With DFT-r2SCAN, we obtain for a nanosheet of InI a calculated direct gap E_g,dir of 2.610 eV.